We ran HISS on oxygen vacancy near the a-HfO<sub>2</sub>/a-In<sub>3</sub>GaZn<sub>2</sub>O<sub>8</sub> interface (site in the amorphous In<sub>3</sub>GaZn<sub>2</sub>O<sub>8</sub> film, 0.5 Å off interface 1, bonds to 1 gallium, 1 hafnium and 1 zinc) (remark: one site in one model; a metastable level in HSE06; the glass itself may hold the carrier; a lower structure may be missing; the same calculation in HSE06 missed its lab check) and found that its transition level above valence band of amorphous In3GaZn2O8 (+2/+1) is 2.98 eV.
When In-site Al with added H close to the a-Al<sub>2</sub>O<sub>3</sub>/a-In<sub>3</sub>GaZn<sub>2</sub>O<sub>8</sub> interface (at a depth of 0.1 Å in amorphous Al<sub>2</sub>O<sub>3</sub> from interface 1) is calculated with HSE06 (remark: one site in one model; one charge is only metastable; includes a wider rearrangement of the stack; this method missed its lab check), the transition level above valence band of amorphous In3GaZn2O8 (+1/-1) is 3.42 eV.